Na4H2Cl (R-3m); r2SCAN+rVV10; magnetic moment: 0.00 Bohr magnetons per atom
As4O4Cl4 (I-4); r2SCAN+rVV10; magnetic moment: 0.00 Bohr magnetons per atom
Tl2MgSiSe4 (C2); r2SCAN+rVV10; magnetic moment: 0.00 Bohr magnetons per atom
GaOF (P41212); r2SCAN+D4; magnetic moment: 0.00 Bohr magnetons per atom
CsAu(IO3)4 (P1); r²SCAN; magnetic moment: 0.00 Bohr magnetons per atom
LaOBr (P4/nmm); r2SCAN+rVV10; magnetic moment: 0.00 Bohr magnetons per atom
NaSbTeO6 (P312); r²SCAN; magnetic moment: 0.00 Bohr magnetons per atom
Pb2Bi2Se5 (P-3m1); r2SCAN+rVV10; magnetic moment: 0.00 Bohr magnetons per atom
TlIn3I2Br2 (Pmm2); r2SCAN+rVV10; magnetic moment: 0.00 Bohr magnetons per atom
Ag2Te3 (Fdd2); r2SCAN+rVV10; magnetic moment: 0.00 Bohr magnetons per atom
MgZnAs4 (F222); r²SCAN; magnetic moment: 0.00 Bohr magnetons per atom
ThRhP (P-6m2); r²SCAN; magnetic moment: 0.00 Bohr magnetons per atom
Ca2Nb2O7 (Pna21); r²SCAN; magnetic moment: 0.00 Bohr magnetons per atom
CsPbH (P4/nmm); r²SCAN; magnetic moment: 0.00 Bohr magnetons per atom
NaSrNi2N2 (Pmmm); r2SCAN+rVV10; magnetic moment: 0.00 Bohr magnetons per atom
TlAgTe (P213); r²SCAN; magnetic moment: 0.00 Bohr magnetons per atom
Zr3Tl (Pm-3m); r²SCAN; magnetic moment: 0.00 Bohr magnetons per atom
AgVTeO5 (P21/c); r²SCAN; magnetic moment: 0.00 Bohr magnetons per atom
TaO2(OH) (Ima2); r2SCAN+rVV10; magnetic moment: 0.00 Bohr magnetons per atom
PbMg(CO3)2 (R-3); r²SCAN; magnetic moment: 0.00 Bohr magnetons per atom
HfTe3 (P21/m); r2SCAN+rVV10; magnetic moment: 0.00 Bohr magnetons per atom
Na3AsS4 (P-421c); GGA-PBEsol; magnetic moment: 0.00 Bohr magnetons per atom
ThPtGe (F-43m); r²SCAN; magnetic moment: 0.00 Bohr magnetons per atom
LiBiS2 (C2/m); r2SCAN+rVV10; magnetic moment: 0.00 Bohr magnetons per atom
CaAg2(CN)4 (P2/m); r²SCAN; magnetic moment: 0.00 Bohr magnetons per atom
BeCN2 (R3m); r²SCAN; magnetic moment: 0.00 Bohr magnetons per atom
PbLa2S4 (P-4); r2SCAN+rVV10; magnetic moment: 0.00 Bohr magnetons per atom
MgCdGeSe4 (I-4); r²SCAN; magnetic moment: 0.00 Bohr magnetons per atom
MnRhAs (P4/nmm); r²SCAN; magnetic moment: 1.19 Bohr magnetons per atom
Na2LiSbS4 (I-42m); r²SCAN; magnetic moment: 0.00 Bohr magnetons per atom
Li3SrNiP2 (R3m); r²SCAN (remark: the magnetic order is undecided); magnetic moment: 0.04 Bohr magnetons per atom
Co2AlSi2 (P-3m1); r2SCAN+rVV10; magnetic moment: 0.00 Bohr magnetons per atom